When chalcopyrite ZnSiAs2 is calculated with r2SCAN+rVV10, the formation energy per atom is -0.27 eV atom⁻¹. When it is measured, the formation enthalpy is -92.9 kJ/mol.
We ran r2SCAN+U on trigonal MnSrTeO6 (P312, no. 149) and found that its formation energy per atom is -2.06 eV atom⁻¹.
When KI3 (Pnma) is calculated with r2SCAN meta-GGA, the formation energy per atom is -0.87 eV atom⁻¹. Measurements on KI3 (phase not stated) find a formation enthalpy of -0.83 eV/atom (298 K).
When trigonal La3As2Te (P-3m1, no. 164) is calculated with r2SCAN meta-GGA, the formation energy per atom is -1.90 eV atom⁻¹.
When orthorhombic SnIr2Sb (Pmc21, no. 26) is calculated with r2SCAN+rVV10, the formation energy per atom is -0.27 eV atom⁻¹.
We ran r2SCAN meta-GGA on tetragonal Ga3NiGd (I4mm, no. 107) and found that its formation energy per atom is -0.62 eV atom⁻¹.
When olivine-type Ca2SiSe4 is calculated with r2SCAN+rVV10, the formation energy per atom is -1.54 eV atom⁻¹.
When half-Heusler TiFeTe is calculated with r2SCAN meta-GGA, the formation energy per atom is -0.41 eV atom⁻¹.
When orthorhombic PbFe3 (Pmmn, no. 59) is calculated with r2SCAN meta-GGA, the formation energy per atom is 0.32 eV atom⁻¹.
When tetragonal Ru8Mo (I4/mmm, no. 139) is calculated with r2SCAN meta-GGA, the formation energy per atom is 0.11 eV atom⁻¹.
When monoclinic InPd2Y4Ge4 (C2/m, no. 12) is calculated with r2SCAN meta-GGA, the formation energy per atom is -0.96 eV atom⁻¹.
When monoclinic AlCuTeSe (Cc, no. 9) is calculated with HSE06 hybrid DFT, the formation energy per atom is -0.65 eV atom⁻¹.
When orthorhombic Mg3SeS2 (Immm, no. 71) is calculated with r2SCAN+rVV10, the formation energy per atom is -1.61 eV atom⁻¹.
When TiVN (P4/nmm) is calculated with r2SCAN meta-GGA, the formation energy per atom is -1.35 eV atom⁻¹.
When cubic pyrochlore Ta2Ca2O7 is calculated with HSE06 hybrid DFT, the formation energy per atom is -3.14 eV atom⁻¹.
We ran r2SCAN meta-GGA on tetragonal Al4Au4Ba (I4/m, no. 87) and found that its formation energy per atom is -0.64 eV atom⁻¹.
When triclinic Mg5O10As2 (P-1, no. 2) is calculated with r2SCAN+U, the formation energy per atom is -2.42 eV atom⁻¹.
We ran r2SCAN meta-GGA on orthorhombic Pt3Si2 (Cmcm, no. 63) and found that its formation energy per atom is -0.67 eV atom⁻¹.
When monoclinic RuSc5 (C2/m, no. 12) is calculated with r2SCAN meta-GGA, the formation energy per atom is -0.22 eV atom⁻¹.
When Ba2YAlTe5 (Cmc21) is calculated with r2SCAN meta-GGA, the formation energy per atom is -1.61 eV atom⁻¹.
When rhombohedral InNaS2 (R-3m, no. 166) is calculated with r2SCAN+rVV10, the formation energy per atom is -1.13 eV atom⁻¹.
We ran r2SCAN meta-GGA on Gd2ICl5 (Pm) and found that its formation energy per atom is -2.42 eV atom⁻¹.
We ran HSE06 hybrid DFT on BaAgBiSe3 (P21/c) and found that its formation energy per atom is -1.00 eV atom⁻¹.
When MgBeTe2 (I-42d) is calculated with r2SCAN meta-GGA, the formation energy per atom is -0.72 eV atom⁻¹.